formula  space group  functional  result
La₂Ga₂TeSe₃  Pm  optPBE-vdW  formation energy -1.38 eV/atom
PbBi2TiO6  R3  r2SCAN meta-GGA  volume 15.1 Å³/atom